monoclinic Bi2ZrO4F2 (No. 14) by HSE06 hybrid DFT -> net magnetic moment 0.00 μB/atom
Cs2Cd2InAlTe6 (C2) by HSE06 hybrid DFT -> net magnetic moment 0.00 μB/atom
Mg2MoB6 (P6/mmm) by r2SCAN meta-GGA -> net magnetic moment 0.00 μB/atom
zinc-blende GeC (F-43m) by r2SCAN meta-GGA -> net magnetic moment 0.00 μB/atom
cubic NbTc2Ge (No. 225) by r2SCAN meta-GGA -> net magnetic moment 0.00 μB/atom
rhombohedral La2SbTe (No. 166) by r2SCAN+rVV10 -> net magnetic moment 0.00 μB/atom
MnAlSi (P4/nmm) by r2SCAN meta-GGA -> net magnetic moment 0.00 μB/atom
rhombohedral Sc3Ga4O10 (No. 166) by r2SCAN meta-GGA -> net magnetic moment 0.00 μB/atom